1. Ge (Fd-3m) with Ti on 1.56% of the Ge sites (6.8×10²⁰ cm⁻³), periodic array of neutral dopants, at the undoped r2SCAN lattice, no spin-orbit coupling, conduction band edge taken at L: HSE06 on r2SCAN geometries (remark: not checked against measurements) mean energy of the lowest Ti d level in the conduction band (above the valence band edge) 1.21 eV, bottom of the lowest Ti d level in the conduction band (above the valence band edge) 1.18 eV, top of the lowest Ti d level in the conduction band (above the valence band edge) 1.31 eV, filling of the lowest Ti d level in the conduction band 0.0 %, share on Ti of the lowest Ti d level in the conduction band 56 %